[DFT (PBEsol)] In3AlO6 (Cmc21): atomic volume = 12.0 Å³ per atom